{"compound": "BaCa2MgSi2O8", "space_group": "P-3, trigonal", "method": "DFT-r2SCAN", "rms displacement at 298 K (Ba, c) [Å]": 0.063, "rms displacement at 298 K (Ba, perpendicular to c) [Å]": 0.100, "rms displacement at 298 K (Ca, c) [Å]": 0.074, "rms displacement at 298 K (Ca, perpendicular to c) [Å]": 0.091, "rms displacement at 298 K (Mg, c) [Å]": 0.069, "rms displacement at 298 K (Mg, perpendicular to c) [Å]": 0.071}
{"compound": "LaMnOSe2", "space_group": "C2/m, monoclinic", "method": "DFT-r2SCAN", "rms displacement at 298 K (O, a) [Å]": 0.098, "rms displacement at 298 K (O, b) [Å]": 0.086, "rms displacement at 298 K (O, c) [Å]": 0.093, "rms displacement at 298 K (Se, a) [Å]": 0.091, "rms displacement at 298 K (Se, b) [Å]": 0.097, "rms displacement at 298 K (Se, c) [Å]": 0.093}
{"compound": "Sr3Al3Ge2SbO14", "space_group": "P321, trigonal", "method": "DFT-r2SCAN", "rms displacement at 298 K (Sb, c) [Å]": 0.056, "rms displacement at 298 K (Sb, perpendicular to c) [Å]": 0.067, "rms displacement at 298 K (O, c) [Å]": 0.086, "rms displacement at 298 K (O, perpendicular to c) [Å]": 0.097}
{"compound": "U2RhC2", "space_group": "I4/mmm, tetragonal", "method": "DFT-r2SCAN", "rms displacement at 298 K (U, c) [Å]": 0.062, "rms displacement at 298 K (U, perpendicular to c) [Å]": 0.066, "rms displacement at 298 K (Rh, c) [Å]": 0.066, "rms displacement at 298 K (Rh, perpendicular to c) [Å]": 0.099, "rms displacement at 298 K (C, c) [Å]": 0.074, "rms displacement at 298 K (C, perpendicular to c) [Å]": 0.089}
{"compound": "ErCu3O2(SeO3)2Cl francisite", "method": "DFT-r2SCAN", "rms displacement at 298 K (O, a) [Å]": 0.109, "rms displacement at 298 K (O, b) [Å]": 0.105, "rms displacement at 298 K (O, c) [Å]": 0.095}
{"compound": "Mg3TeSe2", "space_group": "Cc, monoclinic", "method": "r²SCAN+rVV10", "rms displacement at 298 K (Mg, a) [Å]": 0.129, "rms displacement at 298 K (Mg, b) [Å]": 0.129, "rms displacement at 298 K (Mg, c) [Å]": 0.132, "rms displacement at 298 K (Te, a) [Å]": 0.122, "rms displacement at 298 K (Te, b) [Å]": 0.122, "rms displacement at 298 K (Te, c) [Å]": 0.127}
{"compound": "IrSn4", "space_group": "P3121", "method": "DFT-r2SCAN", "rms displacement at 298 K (Ir, c) [Å]": 0.066, "rms displacement at 298 K (Ir, perpendicular to c) [Å]": 0.071, "rms displacement at 298 K (Sn, c) [Å]": 0.085, "rms displacement at 298 K (Sn, perpendicular to c) [Å]": 0.088}
{"compound": "MnIn2F8", "space_group": "C2/m, monoclinic", "method": "r²SCAN+U", "rms displacement at 298 K (Mn, a) [Å]": 0.082, "rms displacement at 298 K (Mn, b) [Å]": 0.105, "rms displacement at 298 K (Mn, c) [Å]": 0.087, "rms displacement at 298 K (In, a) [Å]": 0.073, "rms displacement at 298 K (In, b) [Å]": 0.076, "rms displacement at 298 K (In, c) [Å]": 0.100}
{"compound": "ordered BaSe0.2S0.8", "space_group": "Immm, orthorhombic", "method": "r²SCAN+rVV10", "rms displacement at 298 K (S, a) [Å]": 0.103, "rms displacement at 298 K (S, b) [Å]": 0.107, "rms displacement at 298 K (S, c) [Å]": 0.105}
{"compound": "Ba2YFe3O8", "space_group": "P4/mmm, tetragonal", "method": "r²SCAN+U", "rms displacement at 298 K (Ba, c) [Å]": 0.079, "rms displacement at 298 K (Ba, perpendicular to c) [Å]": 0.072, "rms displacement at 298 K (Y, c) [Å]": 0.071, "rms displacement at 298 K (Y, perpendicular to c) [Å]": 0.067, "rms displacement at 298 K (Fe, c) [Å]": 0.077, "rms displacement at 298 K (Fe, perpendicular to c) [Å]": 0.062}
{"compound": "dashkovaite (C2H6MgO6)", "method": "r²SCAN+rVV10", "rms displacement at 298 K (C, a) [Å]": 0.129, "rms displacement at 298 K (C, b) [Å]": 0.134, "rms displacement at 298 K (C, c) [Å]": 0.140, "rms displacement at 298 K (O, a) [Å]": 0.129, "rms displacement at 298 K (O, b) [Å]": 0.156, "rms displacement at 298 K (O, c) [Å]": 0.141}
{"compound": "MnHfSe4", "space_group": "P2/m, monoclinic", "method": "r²SCAN+rVV10", "rms displacement at 298 K (Mn, a) [Å]": 0.087, "rms displacement at 298 K (Mn, b) [Å]": 0.086, "rms displacement at 298 K (Mn, c) [Å]": 0.103, "rms displacement at 298 K (Hf, a) [Å]": 0.107, "rms displacement at 298 K (Hf, b) [Å]": 0.088, "rms displacement at 298 K (Hf, c) [Å]": 0.120}
{"compound": "MgFeGeO4", "space_group": "Imma, orthorhombic", "method": "r²SCAN+U", "rms displacement at 298 K (Mg, a) [Å]": 0.071, "rms displacement at 298 K (Mg, b) [Å]": 0.066, "rms displacement at 298 K (Mg, c) [Å]": 0.071, "rms displacement at 298 K (Fe, a) [Å]": 0.066, "rms displacement at 298 K (Fe, b) [Å]": 0.068, "rms displacement at 298 K (Fe, c) [Å]": 0.065}
{"compound": "Na2TiCl4", "space_group": "Pbam", "method": "r²SCAN+U", "rms displacement at 298 K (Na, a) [Å]": 0.150, "rms displacement at 298 K (Na, b) [Å]": 0.202, "rms displacement at 298 K (Na, c) [Å]": 0.143, "rms displacement at 298 K (Ti, a) [Å]": 0.118, "rms displacement at 298 K (Ti, b) [Å]": 0.117, "rms displacement at 298 K (Ti, c) [Å]": 0.110}
{"compound": "FeInTeO6", "space_group": "P4_2nm, tetragonal", "method": "r²SCAN+U", "rms displacement at 298 K (O, c) [Å]": 0.066, "rms displacement at 298 K (O, perpendicular to c) [Å]": 0.081}
{"compound": "CaNb3O6", "space_group": "Immm, orthorhombic", "method": "DFT-r2SCAN", "rms displacement at 298 K (O, a) [Å]": 0.074, "rms displacement at 298 K (O, b) [Å]": 0.072, "rms displacement at 298 K (O, c) [Å]": 0.071}
{"compound": "SrCa4O5", "space_group": "C2/m", "method": "DFT-r2SCAN", "rms displacement at 298 K (Sr, a) [Å]": 0.070, "rms displacement at 298 K (Sr, b) [Å]": 0.069, "rms displacement at 298 K (Sr, c) [Å]": 0.069, "rms displacement at 298 K (Ca, a) [Å]": 0.072, "rms displacement at 298 K (Ca, b) [Å]": 0.073, "rms displacement at 298 K (Ca, c) [Å]": 0.073}
{"compound": "Ba3CoScO6", "space_group": "R-3c, rhombohedral", "method": "r²SCAN+U", "rms displacement at 298 K (O, c) [Å]": 0.076, "rms displacement at 298 K (O, perpendicular to c) [Å]": 0.083}
{"compound": "In6ReO12", "space_group": "R-3, rhombohedral", "method": "DFT-r2SCAN", "rms displacement at 298 K (In, c) [Å]": 0.073, "rms displacement at 298 K (In, perpendicular to c) [Å]": 0.083, "rms displacement at 298 K (Re, c) [Å]": 0.058, "rms displacement at 298 K (Re, perpendicular to c) [Å]": 0.058, "rms displacement at 298 K (O, c) [Å]": 0.081, "rms displacement at 298 K (O, perpendicular to c) [Å]": 0.099}
{"compound": "AgInP2Se6", "space_group": "P-31c, trigonal", "method": "r²SCAN+rVV10", "rms displacement at 298 K (Ag, c) [Å]": 0.279, "rms displacement at 298 K (Ag, perpendicular to c) [Å]": 0.179, "rms displacement at 298 K (In, c) [Å]": 0.157, "rms displacement at 298 K (In, perpendicular to c) [Å]": 0.112, "rms displacement at 298 K (P, c) [Å]": 0.126, "rms displacement at 298 K (P, perpendicular to c) [Å]": 0.096}
{"compound": "FrZnI3", "space_group": "Cmc2_1, orthorhombic", "method": "r²SCAN+rVV10", "rms displacement at 298 K (Fr, a) [Å]": 0.203, "rms displacement at 298 K (Fr, b) [Å]": 0.231, "rms displacement at 298 K (Fr, c) [Å]": 0.182, "rms displacement at 298 K (Zn, a) [Å]": 0.148, "rms displacement at 298 K (Zn, b) [Å]": 0.175, "rms displacement at 298 K (Zn, c) [Å]": 0.165}
{"compound": "MnAl2O4", "space_group": "Imma", "method": "r²SCAN+U", "rms displacement at 298 K (O, a) [Å]": 0.067, "rms displacement at 298 K (O, b) [Å]": 0.066, "rms displacement at 298 K (O, c) [Å]": 0.063}
{"compound": "Na2AgSb", "space_group": "Cmcm, orthorhombic", "method": "r²SCAN+rVV10", "rms displacement at 298 K (Sb, a) [Å]": 0.124, "rms displacement at 298 K (Sb, b) [Å]": 0.107, "rms displacement at 298 K (Sb, c) [Å]": 0.115}
{"compound": "MnFe2F6", "space_group": "P4_2/mnm, tetragonal", "method": "r²SCAN+U", "rms displacement at 298 K (Mn, c) [Å]": 0.084, "rms displacement at 298 K (Mn, perpendicular to c) [Å]": 0.094, "rms displacement at 298 K (Fe, c) [Å]": 0.080, "rms displacement at 298 K (Fe, perpendicular to c) [Å]": 0.089, "rms displacement at 298 K (F, c) [Å]": 0.099, "rms displacement at 298 K (F, perpendicular to c) [Å]": 0.124}